First-principles data

formula; symmetry; system; method; result
NiGe; C2/m; +1% biaxial strain in the (001) plane; GGA-PBEsol; theoretical electronic band gap 0.00 eV
Nb₃W₄Mo; P4/mmm, tetragonal; uniaxial strain ε = -2% along [110]; GGA-PBEsol; cell volume per atom 16.1 A^3/atom
Co₁₁Si₅; Pm3̄m, cubic; -; r²SCAN; magnetization M 0.86 Bohr magnetons per atom
CdHgZn₂Se₄; Pm, monoclinic; -; GGA-PBEsol; θ_D^el 206.0 K